Calculated properties

According to PBEsol on r2SCAN geometries, the model's 2 W atoms bonded to eight W and two O in the electrode in a stack of monoclinic HfO2(010) between W(110) electrodes (remark: atoms' shifts narrowly missed their lab check; one small model of the interface) has an average initial-state W 4f core-electron binding energy shift (ΔCEBE) from the mean line in the electrode interior of 0.36 eV, a lowest W 4f binding energy shift without final-state screening, with zero at the mean line in the electrode interior of 0.28 eV and a highest initial-state W 4f chemical shift referenced to the mean peak position inside the electrode of 0.44 eV.